Computed values

When monoclinic NbPd2Pt3 [P21/m] is calculated with r2SCAN meta-GGA, the field gradient Vzz (Nb) is 3.60 ×10²¹ V/m², the field gradient's asymmetry (Nb) is 0.09, the quadrupole coupling size (Nb) is 27.8 MHz and the highest NQR line (Nb) is 4.63 MHz.

When Zr2Ru6B [Fm-3m] is calculated with r2SCAN meta-GGA, the field gradient Vzz (Zr) is 0.00 ×10²¹ V/m², the field gradient Vzz (Ru) is -7.24 ×10²¹ V/m², the field gradient's asymmetry (Ru) is 0.00, the quadrupole coupling size (Ru) is 80.5 MHz, the highest NQR line (Ru) is 24.1 MHz and the field gradient Vzz (B) is 0.00 ×10²¹ V/m².